With SCAN, we obtain for calcium scandate (Pnma) a magnetic moment of 0.00 μB/atom.
Calculations on Co2Ni6Cu3 (R-3m) with DFT (r2SCAN) (remark: the magnetic order is undecided) yield a magnetic moment of 0.66 μB/atom.
With DFT (r2SCAN), we obtain for AgSnF6 (P-1) (remark: the magnetic order is undecided) a magnetic moment of 0.12 μB/atom.
Calculations on cobalt dioxide (C2/m) with r²SCAN+U+rVV10 yield a magnetic moment of 0.00 μB/atom.
Calculations on CuAlTeS (I2_12_12_1) with r²SCAN+rVV10 yield a magnetic moment of 0.00 μB/atom.
With DFT (r2SCAN), we obtain for SrAl2SiO3N2 (P2_12_12_1) a magnetic moment of 0.00 μB/atom.
With DFT (r2SCAN), we obtain for Fe5Ge (P4/mmm) a magnetic moment of 2.16 μB/atom.
With hybrid DFT (HSE06), we obtain for Li5Mn6O12 (P1) a magnetic moment of 0.00 μB/atom.